Calculated properties

harmonic transition-state theory on RPBE//rev-vdW-DF2 gives CNH(ads) → CN(ads) + H(ads) on TiN(100) with mixed N/Ti termination a log10(kf/s⁻¹) at 200 °C of 11.3, a log10(kf/s⁻¹) at 300 °C of 12.0, a log10(kf/s⁻¹) at 400 °C of 12.5 and a log10 kb (s⁻¹ per site, unit coverages) at 300 °C of 5.7.

harmonic transition-state theory on r2SCAN+rVV10//rev-vdW-DF2 predicts that HF* + * → F* + H* on Cu(111), with * a surface site (remark: the same calculation in rev-vdW-DF2 missed its lab check on barriers) has a log10(kf/s⁻¹) at 200 °C of 4.8, a log10(kf/s⁻¹) at 300 °C of 6.0, a log10(kf/s⁻¹) at 400 °C of 6.8, a log10 kb (s⁻¹ per site, unit coverages) at 300 °C of 2.2 and a log₁₀ of the surface reaction probability per collision from the gas phase at 300 °C of -5.6.

harmonic transition-state theory on r2SCAN+rVV10//rev-vdW-DF2 predicts that SiH2F_ads → SiH2_ads + F_ads on silicon-terminated tetragonal WSi2(112) (remark: the same calculation in rev-vdW-DF2 missed its lab check on barriers) has a log10(kf/s⁻¹) at 200 °C of 3.9, a log10(kf/s⁻¹) at 300 °C of 5.3, a log10(kf/s⁻¹) at 400 °C of 6.3 and a log10 kb (s⁻¹ per site, unit coverages) at 300 °C of 0.0.

harmonic transition-state theory on RPBE//rev-vdW-DF2 predicts that the reaction Mo(PF)F* → Mo(PF)* + F* on Mo(110) has a log10(kf/s⁻¹) at 200 °C of 6.3, a log10(kf/s⁻¹) at 300 °C of 7.4, a log10(kf/s⁻¹) at 400 °C of 8.2 and a log10 kb (s⁻¹ per site, unit coverages) at 300 °C of 10.4.

harmonic transition-state theory on r2SCAN+rVV10//rev-vdW-DF2 predicts that the reaction Mo(N(CH3)2)* + H* → Mo* + HN(CH3)2* on Si-terminated tetragonal MoSi2(112) (remark: the same calculation in rev-vdW-DF2 missed its lab check on barriers; the saddle is only one stage's, and another may be higher; DFT didn't follow the whole path) has a log10 of the forward reaction rate per site in s⁻¹ at unit coverages and 200 °C of -4.7, a log10 of the forward reaction rate per site in s⁻¹ at unit coverages and 300 °C of -1.4, a log10 of the forward reaction rate per site in s⁻¹ at unit coverages and 400 °C of 0.8 and a log10 kb (s⁻¹ per site, unit coverages) at 300 °C of 5.8.

harmonic transition-state theory on optB88-vdW//rev-vdW-DF2 gives the reaction Ru(C2H5)Cp(CO)2* → Ru(CH3CH)Cp(CO)2* + H* on Ru(0001) (remark: the same calculation in rev-vdW-DF2 missed its lab check on barriers) a log10(kf/s⁻¹) at 200 °C of 10.8, a log10(kf/s⁻¹) at 300 °C of 11.2, a log10(kf/s⁻¹) at 400 °C of 11.5, a log10 kb (s⁻¹ per site, unit coverages) at 300 °C of 6.2 and a log₁₀ of the surface reaction probability per collision from the gas phase at 300 °C of 0.0.

harmonic transition-state theory on r2SCAN+rVV10//rev-vdW-DF2 gives the reaction PH* → H* + P* on Ni/Si-terminated NiSi(111) (remark: the same calculation in rev-vdW-DF2 missed its lab check on barriers) a log10(kf/s⁻¹) at 200 °C of 11.2, a log10(kf/s⁻¹) at 300 °C of 11.6, a log10(kf/s⁻¹) at 400 °C of 11.9 and a log10 kb (s⁻¹ per site, unit coverages) at 300 °C of 3.8.

harmonic transition-state theory on RPBE//rev-vdW-DF2 gives the reaction Ti(N(CH3)2)2* → Ti(CH3NCH2)(N(CH3)2)* + H* on Si/Ti-terminated C54-TiSi2(131) (axes a < b < c) a log10(kf/s⁻¹) at 200 °C of 6.2, a log10(kf/s⁻¹) at 300 °C of 7.2, a log10(kf/s⁻¹) at 400 °C of 7.9 and a log10 kb (s⁻¹ per site, unit coverages) at 300 °C of 7.9.

harmonic transition-state theory on RPBE//rev-vdW-DF2 predicts that the reaction Ir(EtCp)(chd)* → Ir(chd)* + (EtCp)* on Ir(111) (chd: 1,3-cyclohexadiene) (remark: DFT didn't follow the whole path; the saddle is mainly another motion than the bond's breaking; the reactant is unbound in this method, so this means little) has a log10(kf/s⁻¹) at 200 °C of 2.5, a log10(kf/s⁻¹) at 300 °C of 4.3 and a log10(kf/s⁻¹) at 400 °C of 5.6.

harmonic transition-state theory on rev-vdW-DF2 gives CCHCHCHCC* dissociation into CCHCHCHC* and C* on Rh(211) (remark: this method missed its lab check on barriers) a log10(kf/s⁻¹) at 200 °C of 0.7, a log10(kf/s⁻¹) at 300 °C of 2.9, a log10(kf/s⁻¹) at 400 °C of 4.5 and a log10 kb (s⁻¹ per site, unit coverages) at 300 °C of -3.3.

harmonic transition-state theory on RPBE//rev-vdW-DF2 predicts that the reaction CH3CNCH3* → CH3NCCH2* + H* on Al-terminated RuAl(100) has a log10(kf/s⁻¹) at 200 °C of -2.4, a log10(kf/s⁻¹) at 300 °C of 0.1, a log10(kf/s⁻¹) at 400 °C of 1.9 and a log10 kb (s⁻¹ per site, unit coverages) at 300 °C of 3.3.

harmonic transition-state theory on RPBE//rev-vdW-DF2 gives Ni(CH2CHCH)* → Ni* + CH2CHCH* on the Si-terminated (111) surface of NiSi2 (remark: the saddle is mainly another motion than the bond's breaking) a log10(kf/s⁻¹) at 200 °C of 5.2, a log10(kf/s⁻¹) at 300 °C of 6.6, a log10(kf/s⁻¹) at 400 °C of 7.6 and a log10 kb (s⁻¹ per site, unit coverages) at 300 °C of 1.7.

harmonic transition-state theory on RPBE//rev-vdW-DF2 gives CH3Br* dissociation to CH3* + Br* on the (110) face of the γ phase of TiAl, Al-terminated a log10(kf/s⁻¹) at 200 °C of 4.2, a log10(kf/s⁻¹) at 300 °C of 5.7, a log10(kf/s⁻¹) at 400 °C of 6.7, a log10 kb (s⁻¹ per site, unit coverages) at 300 °C of -5.1 and a log₁₀ of the surface reaction probability per collision from the gas phase at 300 °C of -9.4.

harmonic transition-state theory on RPBE//rev-vdW-DF2 gives the decomposition of C2H2* to CHC* + H* on the Al/Ni termination of NiAl(110) in the presence of preadsorbed aluminum (12.8 atoms/nm²) (0.94 nm² cell) (remark: the barrier may be too high, as the path starts above the reactants' lowest state) a log10(kf/s⁻¹) at 200 °C of -2.2, a log10(kf/s⁻¹) at 300 °C of 0.5, a log10(kf/s⁻¹) at 400 °C of 2.4 and a log₁₀ of the surface reaction probability per collision from the gas phase at 300 °C of -4.5.

harmonic transition-state theory on RPBE//rev-vdW-DF2 predicts that the CH2C_ads → CHC_ads + H_ads step on the Ru/Si-terminated surface of CsCl-type RuSi(110) has a log10(kf/s⁻¹) at 200 °C of -1.3, a log10(kf/s⁻¹) at 300 °C of 1.3, a log10(kf/s⁻¹) at 400 °C of 3.2 and a log10 kb (s⁻¹ per site, unit coverages) at 300 °C of 7.3.

harmonic transition-state theory on RPBE//rev-vdW-DF2 predicts that the decomposition SiClF3* → SiF3* + Cl* over Si-terminated PtSi(011), indexed with b < a < c (remark: the reactant is unbound in this method, so this means little) has a log10(kf/s⁻¹) at 200 °C of 3.8, a log10(kf/s⁻¹) at 300 °C of 5.2 and a log10(kf/s⁻¹) at 400 °C of 6.2.

harmonic transition-state theory on r2SCAN+rVV10//rev-vdW-DF2 gives bond cleavage in Ta(NH3)I3* yielding Ta(NH2)I3* + H* on ε-TaN(10-11) terminated by N atoms (remark: the same calculation in rev-vdW-DF2 missed its lab check on barriers; further bonds break past the saddle) a log10(kf/s⁻¹) at 200 °C of 7.3, a log10(kf/s⁻¹) at 300 °C of 8.2, a log10(kf/s⁻¹) at 400 °C of 8.8 and a log10 kb (s⁻¹ per site, unit coverages) at 300 °C of -3.1.

harmonic transition-state theory on optB88-vdW//rev-vdW-DF2 gives the I dissociation step SiI3OC(CH3)(CHC(CH3)(O))(ad) → SiI2OC(CH3)(CHC(CH3)(O))(ad) + I(ad) on the Si-terminated RhSi(011) slab (MnP-type bulk cell with b < a < c) (remark: the same calculation in rev-vdW-DF2 missed its lab check on barriers; a lower, chelated state may have been missed) a log10(kf/s⁻¹) at 200 °C of 10.6, a log10(kf/s⁻¹) at 300 °C of 11.0 and a log10(kf/s⁻¹) at 400 °C of 11.4.

harmonic transition-state theory on optB88-vdW//rev-vdW-DF2 gives the reaction Ti(N(CH3)2)2(CH3)Cl* + H* → Ti(N(CH3)2)2Cl* + CH4* on Al-terminated Al3Ti(110) (remark: the same calculation in rev-vdW-DF2 missed its lab check on barriers) a log10 of the forward reaction rate per site in s⁻¹ at unit coverages and 200 °C of 5.4, a log10 of the forward reaction rate per site in s⁻¹ at unit coverages and 300 °C of 6.8, a log10 of the forward reaction rate per site in s⁻¹ at unit coverages and 400 °C of 7.9 and a log10 kb (s⁻¹ per site, unit coverages) at 300 °C of -2.5.

harmonic transition-state theory on RPBE//rev-vdW-DF2 gives the reaction SiHCl3* → SiHCl2* + Cl* on W(110) (remark: it probably has a faster way to split; the saddle is mainly another motion than the bond's breaking; the reactant is unbound in this method, so this means little) a log10(kf/s⁻¹) at 200 °C of 10.9, a log10(kf/s⁻¹) at 300 °C of 11.1 and a log10(kf/s⁻¹) at 400 °C of 11.3.

harmonic transition-state theory on optB88-vdW//rev-vdW-DF2 gives the surface reaction B2_ads → 2 B_ads at the Al/Sc-terminated (111) surface of Al3Sc (remark: the same calculation in rev-vdW-DF2 missed its lab check on barriers; the surface itself rearranges; an adsorbed atom has sunk below the surface; the saddle has no imaginary mode on a rigid slab) a log10(kf/s⁻¹) at 200 °C of -15.0, a log10(kf/s⁻¹) at 300 °C of -10.0, a log10(kf/s⁻¹) at 400 °C of -6.6 and a log10 kb (s⁻¹ per site, unit coverages) at 300 °C of -3.1.

harmonic transition-state theory on rev-vdW-DF2 predicts that the reaction Mo(N(CH3)2)(NH)* → Mo(HN(CH3)2)N* on Mo/N-terminated β-Mo2N(001) (remark: this method missed its lab check on barriers) has a log10(kf/s⁻¹) at 200 °C of -8.3, a log10(kf/s⁻¹) at 300 °C of -4.3 and a log10(kf/s⁻¹) at 400 °C of -1.6.

harmonic transition-state theory on RPBE//rev-vdW-DF2 gives the step HCl(ad) + O(ad) → OH(ad) + Cl(ad) on the Si termination of IrSi(011) (axis convention b < a < c) a log10 of the forward reaction rate per site in s⁻¹ at unit coverages and 200 °C of 11.6, a log10 of the forward reaction rate per site in s⁻¹ at unit coverages and 300 °C of 11.9, a log10 of the forward reaction rate per site in s⁻¹ at unit coverages and 400 °C of 12.1 and a log10 kb (s⁻¹ per site, unit coverages) at 300 °C of -8.7.

harmonic transition-state theory on optB88-vdW//rev-vdW-DF2 predicts that the surface reaction NH(ads) → H(ads) + N(ads) on Al/Co-terminated CoAl(110) (remark: the same calculation in rev-vdW-DF2 missed its lab check on barriers) has a log10(kf/s⁻¹) at 200 °C of -0.2, a log10(kf/s⁻¹) at 300 °C of 2.2, a log10(kf/s⁻¹) at 400 °C of 4.0 and a log10 kb (s⁻¹ per site, unit coverages) at 300 °C of -0.1.

harmonic transition-state theory on optB88-vdW//rev-vdW-DF2 predicts that the reaction C2H6* → 2 CH3* on Al-terminated θ-CuAl2(001) (remark: the same calculation in rev-vdW-DF2 missed its lab check on barriers) has a log10(kf/s⁻¹) at 200 °C of -16.2, a log10(kf/s⁻¹) at 300 °C of -11.2, a log10(kf/s⁻¹) at 400 °C of -7.8, a log10 kb (s⁻¹ per site, unit coverages) at 300 °C of -14.0 and a log₁₀ of the surface reaction probability per collision from the gas phase at 300 °C of -22.8.

harmonic transition-state theory on r2SCAN+rVV10//rev-vdW-DF2 gives the reaction Me-amd* + O* → CH3NC(CH3)NCH2* + OH* on Ni(111) (Me-amd: N,N'-dimethylacetamidinate) (remark: the same calculation in rev-vdW-DF2 missed its lab check on barriers) a log10 of the forward reaction rate per site in s⁻¹ at unit coverages and 200 °C of 0.8, a log10 of the forward reaction rate per site in s⁻¹ at unit coverages and 300 °C of 2.8, a log10 of the forward reaction rate per site in s⁻¹ at unit coverages and 400 °C of 4.1 and a log10 kb (s⁻¹ per site, unit coverages) at 300 °C of 1.5.

harmonic transition-state theory on r2SCAN+rVV10//rev-vdW-DF2 gives splitting of Ir(CH2CHCH2)3* into Ir(CH2CHCH2)2* + CH2CHCH2* on the mixed aluminum/iridium-terminated IrAl(110) surface (remark: the same calculation in rev-vdW-DF2 missed its lab check on barriers; only an estimate, as no saddle converged) a log10(kf/s⁻¹) at 200 °C of 6.5, a log10(kf/s⁻¹) at 300 °C of 7.8, a log10(kf/s⁻¹) at 400 °C of 8.8 and a log₁₀ of the surface reaction probability per collision from the gas phase at 300 °C of -2.1.

harmonic transition-state theory on RPBE//rev-vdW-DF2 gives the reaction SiI2N(C(CH3)(NCH(CH3)2))(CH(CH3)2)* → SiIN(C(CH3)(NCH(CH3)2))(CH(CH3)2)* + I* on Co/Si-terminated CoSi(100) (remark: close to its periodic image, so may depend on the cell's size; no saddle, as the path falls straight to the products) a log10(kf/s⁻¹) at 200 °C of 13.0, a log10(kf/s⁻¹) at 300 °C of 13.1, a log10(kf/s⁻¹) at 400 °C of 13.1 and a log10 kb (s⁻¹ per site, unit coverages) at 300 °C of 5.1.

harmonic transition-state theory on r2SCAN+rVV10//rev-vdW-DF2 gives the reaction Al(CH3)(Cp)* → Al(Cp)* + CH3* on Al/Rh-terminated RhAl(110) (remark: the same calculation in rev-vdW-DF2 missed its lab check on barriers) a log10(kf/s⁻¹) at 200 °C of -0.6, a log10(kf/s⁻¹) at 300 °C of 2.0, a log10(kf/s⁻¹) at 400 °C of 3.8 and a log10 kb (s⁻¹ per site, unit coverages) at 300 °C of 3.1.

harmonic transition-state theory on r2SCAN+rVV10//rev-vdW-DF2 predicts that SiH2F2(a) → SiH2F(a) + F(a) on the Si-terminated (110) face of Mo3Si (remark: the same calculation in rev-vdW-DF2 missed its lab check on barriers) has a log10(kf/s⁻¹) at 200 °C of 5.2, a log10(kf/s⁻¹) at 300 °C of 6.5, a log10(kf/s⁻¹) at 400 °C of 7.5, a log10 kb (s⁻¹ per site, unit coverages) at 300 °C of 11.8 and a log₁₀ of the surface reaction probability per collision from the gas phase at 300 °C of 0.0.